crystal & system & theory & remark & C_Q(¹⁷O) [MHz] \\
\hline
reduced-density amorphous InGaZnO$_4$ (ρ = 5.53 g cm⁻³) & O atom (bonded to 2 In and 1 Zn at 1.97 to 2.09 Å), pristine, quenched model 7 & LAK on r2SCAN geometries & such values missed their lab check; a learned potential made the glass & 4.54 \\